DFT results

Calculations on PbTiO2S in #25 (at 3 GPa) with DFT (PBEsol) (remark: doubtful) yield a calculated bandgap of 0.38 eV.